* NiAl (Pm-3m), Al-site Na, chemical-potential range limited by precipitation of the pure elements or by vacancies forming spontaneously, without other compounds as competing phases: PBEsol on r2SCAN geometries (remark: not checked against measurements) solution energy (Ni-rich, Na from bulk Na) 1.70 eV, solution energy (Al-rich, Na from bulk Na) 2.82 eV